Compound & Space group & Theory & Result \\
\hline
LiMoOsAl & F-43m, #216 & DFT-r2SCAN & nearest neighbours (Li–Mo) 2.61 Å; nearest neighbours (Mo–Os) 2.61 Å; nearest neighbours (Os–Al) 2.61 Å \\
TaNb$_{3}$W$_{2}$Mo$_{6}$ & Immm, #71 & DFT-r2SCAN & nearest neighbours (Nb–Mo) 2.74 Å; nearest neighbours (W–Mo) 2.74 Å; nearest neighbours (Ta–Mo) 2.76 Å \\
Y$_{2}$Pd$_{14}$B$_{5}$ & I4$_{1}$/amd, #141 & DFT-r2SCAN & nearest neighbours (Pd–B) 2.18 Å; nearest neighbours (Y–Pd) 2.76 Å \\
MgPd3B & Cc & DFT-r2SCAN & nearest neighbours (Pd–B) 2.08 Å; nearest neighbours (Mg–Pd) 2.63 Å \\
C17H16ClCuN3O2 & P21 & r2SCAN+rVV10 & nearest neighbours (N–H) 1.02 Å; nearest neighbours (H–C) 1.08 Å; nearest neighbours (C–O) 1.23 Å; nearest neighbours (N–C) 1.34 Å; nearest neighbours (C–C) 1.37 Å; nearest neighbours (Cu–O) 1.94 Å \\
CaAg$_{2}$SiTe$_{4}$ & I-42m, #121 & r2SCAN+rVV10 & nearest neighbours (Si–Te) 2.51 Å; nearest neighbours (Ag–Te) 2.78 Å; nearest neighbours (Ca–Te) 3.11 Å \\
EuH$_{2}$P$_{2}$O$_{7}$ & C2/c, #15 & DFT-r2SCAN & nearest neighbours (H–O) 1.02 Å; nearest neighbours (P–O) 1.48 Å; nearest neighbours (Eu–O) 2.41 Å \\
SrY$_{5}$ & Amm2, #38 & DFT-r2SCAN & nearest neighbours (Y–Y) 3.55 Å; nearest neighbours (Sr–Sr) 3.69 Å \\
Li$_{2}$TaN$_{2}$F & Pmmn, #59 & DFT-r2SCAN & nearest neighbours (Ta–N) 1.98 Å; nearest neighbours (Li–F) 2.03 Å \\
SrAg$_{10}$Zn$_{2}$ & Fmmm, #69 & DFT-r2SCAN & nearest neighbours (Ag–Zn) 2.68 Å; nearest neighbours (Ag–Ag) 2.69 Å; nearest neighbours (Sr–Ag) 3.34 Å \\
C$_{2}$H$_{5}$ClZn & Pbca, #61 & r2SCAN+rVV10 & nearest neighbours (C–H) 1.09 Å; nearest neighbours (Zn–C) 1.94 Å; nearest neighbours (Zn–Cl) 2.32 Å \\
Sr2CaSn8 & C2/m & DFT-r2SCAN & nearest neighbours (Sn–Sn) 2.94 Å; nearest neighbours (Ca–Sn) 3.15 Å; nearest neighbours (Sr–Sn) 3.29 Å \\